Simulation summary

r2SCAN meta-GGA run on trigonal tantalum digermanide in P3₂12, neutral Ta monovacancy (VTa), 27 atoms per supercell finished: mean outward shift of the defect site's first shell of neighbours = -0.058 Å, largest shift of a host atom = 0.148 Å